Compound, Case, Functional, Result
isolated neutral Nb–Te atom pair, "lowest electronic state found, spin-unrestricted", scalar-relativistic r2SCAN, ⟨S^2⟩ at 1.4 Å separation 3.77; ⟨S^2⟩ at 1.5 Å separation 3.78; ⟨S^2⟩ at 1.6 Å separation 3.77; ⟨S^2⟩ at 1.8 Å separation 3.78; ⟨S^2⟩ at 2 Å separation 3.80; ⟨S^2⟩ at 2.2 Å separation 3.84
isolated neutral Be–Zn atom pair, "lowest electronic state found, spin-unrestricted", scalar-relativistic r2SCAN, ⟨S^2⟩ at 0.35 Å separation 2.01; ⟨S^2⟩ at 0.4 Å separation 2.01; ⟨S^2⟩ at 0.45 Å separation 2.01; ⟨S^2⟩ at 0.5 Å separation 2.01; ⟨S^2⟩ at 0.6 Å separation 2.02; ⟨S^2⟩ at 0.7 Å separation 2.02
an isolated pair of neutral Ge and Se atoms, "lowest electronic state found, spin-unrestricted", scalar-relativistic r2SCAN, ⟨S^2⟩ at 0.25 Å separation 0.00; ⟨S^2⟩ at 0.3 Å separation 2.00; ⟨S^2⟩ at 0.35 Å separation 2.01; ⟨S^2⟩ at 0.4 Å separation 2.01; ⟨S^2⟩ at 0.45 Å separation 2.00; ⟨S^2⟩ at 0.5 Å separation 2.00
an isolated pair of neutral Cr and Zn atoms, "lowest electronic state found, spin-unrestricted", scalar-relativistic r2SCAN, ⟨S^2⟩ at 1.2 Å separation 2.57; ⟨S^2⟩ at 1.3 Å separation 6.28; ⟨S^2⟩ at 1.4 Å separation 12.01; ⟨S^2⟩ at 1.5 Å separation 12.01; ⟨S^2⟩ at 1.6 Å separation 12.01; ⟨S^2⟩ at 1.8 Å separation 12.01
isolated neutral Br–Tl atom pair, "lowest electronic state found, spin-unrestricted", scalar-relativistic r2SCAN, ⟨S^2⟩ at 0.8 Å separation 0.00; ⟨S^2⟩ at 0.9 Å separation 0.00; ⟨S^2⟩ at 1 Å separation 0.00; ⟨S^2⟩ at 1.1 Å separation 0.00; ⟨S^2⟩ at 1.2 Å separation 0.00; ⟨S^2⟩ at 1.3 Å separation 0.00
isolated neutral Sr–I atom pair, "lowest electronic state found, spin-unrestricted", scalar-relativistic r2SCAN, ⟨S^2⟩ at 2.4 Å separation 0.75; ⟨S^2⟩ at 2.6 Å separation 0.75
an isolated pair of neutral N and W atoms, "lowest electronic state found, spin-unrestricted", scalar-relativistic r2SCAN, ⟨S^2⟩ at 1.1 Å separation 3.76; ⟨S^2⟩ at 1.2 Å separation 3.76; ⟨S^2⟩ at 1.3 Å separation 3.77; ⟨S^2⟩ at 1.4 Å separation 3.77; ⟨S^2⟩ at 1.5 Å separation 3.78
isolated neutral S–Sr atom pair, "lowest electronic state found, spin-unrestricted", scalar-relativistic r2SCAN, ⟨S^2⟩ at 0.2 Å separation 0.00; ⟨S^2⟩ at 0.25 Å separation 0.00; ⟨S^2⟩ at 0.3 Å separation 0.00; ⟨S^2⟩ at 0.35 Å separation 0.00; ⟨S^2⟩ at 0.4 Å separation 0.00; ⟨S^2⟩ at 0.45 Å separation 0.00
isolated neutral O–Sr atom pair, "lowest electronic state found, spin-unrestricted", scalar-relativistic r2SCAN, ⟨S^2⟩ at 0.15 Å separation 2.00; ⟨S^2⟩ at 0.2 Å separation 2.00; ⟨S^2⟩ at 0.25 Å separation 2.00; ⟨S^2⟩ at 0.3 Å separation 2.00; ⟨S^2⟩ at 0.35 Å separation 2.00; ⟨S^2⟩ at 0.4 Å separation 0.00
isolated neutral Si–Lu atom pair, "lowest electronic state found, spin-unrestricted", scalar-relativistic r2SCAN, ⟨S^2⟩ at 1.2 Å separation 0.76; ⟨S^2⟩ at 1.3 Å separation 0.76; ⟨S^2⟩ at 1.4 Å separation 0.76; ⟨S^2⟩ at 1.5 Å separation 0.76; ⟨S^2⟩ at 1.6 Å separation 0.76; ⟨S^2⟩ at 1.8 Å separation 0.77
isolated neutral Mn–Cu atom pair, "lowest electronic state found, spin-unrestricted", scalar-relativistic r2SCAN, ⟨S^2⟩ at 1.2 Å separation 6.01; ⟨S^2⟩ at 1.3 Å separation 6.02; ⟨S^2⟩ at 1.4 Å separation 12.02; ⟨S^2⟩ at 1.5 Å separation 12.03; ⟨S^2⟩ at 1.6 Å separation 12.03; ⟨S^2⟩ at 1.8 Å separation 12.04
an isolated pair of neutral H and Mo atoms, "lowest electronic state found, spin-unrestricted", scalar-relativistic r2SCAN, ⟨S^2⟩ at 0.25 Å separation 8.75; ⟨S^2⟩ at 0.3 Å separation 8.75; ⟨S^2⟩ at 0.35 Å separation 8.75; ⟨S^2⟩ at 0.4 Å separation 8.75; ⟨S^2⟩ at 0.45 Å separation 8.75; ⟨S^2⟩ at 0.5 Å separation 8.75
isolated neutral B–Nb atom pair, "lowest electronic state found, spin-unrestricted", scalar-relativistic r2SCAN, ⟨S^2⟩ at 0.4 Å separation 2.00; ⟨S^2⟩ at 0.45 Å separation 2.00; ⟨S^2⟩ at 0.5 Å separation 2.01; ⟨S^2⟩ at 0.6 Å separation 2.01; ⟨S^2⟩ at 0.7 Å separation 1.00; ⟨S^2⟩ at 0.8 Å separation 1.00
isolated neutral Na–Nb atom pair, "lowest electronic state found, spin-unrestricted", scalar-relativistic r2SCAN, ⟨S^2⟩ at 1.1 Å separation 6.19; ⟨S^2⟩ at 1.2 Å separation 6.18; ⟨S^2⟩ at 1.3 Å separation 6.17; ⟨S^2⟩ at 1.4 Å separation 6.18; ⟨S^2⟩ at 1.5 Å separation 6.20; ⟨S^2⟩ at 1.6 Å separation 6.22
isolated neutral Ne–Kr atom pair, "lowest electronic state found, spin-unrestricted", scalar-relativistic r2SCAN, ⟨S^2⟩ at 1 Å separation 0.00; ⟨S^2⟩ at 1.1 Å separation 0.00; ⟨S^2⟩ at 1.2 Å separation 0.00; ⟨S^2⟩ at 1.3 Å separation 0.00; ⟨S^2⟩ at 1.4 Å separation 0.00; ⟨S^2⟩ at 1.5 Å separation 0.00
isolated neutral Sc–Hg atom pair, "lowest electronic state found, spin-unrestricted", scalar-relativistic r2SCAN, ⟨S^2⟩ at 2.2 Å separation 3.76; ⟨S^2⟩ at 2.4 Å separation 3.76; ⟨S^2⟩ at 2.6 Å separation 3.76; ⟨S^2⟩ at 2.8 Å separation 1.33